Calculations on 4H-ZnS (P63mc) (-1% uniaxial strain along [0001]) with PBEsol yield an E_strained − E_unstrained of 0.808 meV/atom and a σ (uniaxial, tension positive) of -1.212 GPa.
Calculations on Sc6AsN5 (P31m) (-0.5% biaxial strain in the (0001) plane) with LDA yield an E_strained − E_unstrained of 0.090 meV/atom and an average of the two in-plane principal stresses (tension taken as positive) of -0.152 GPa.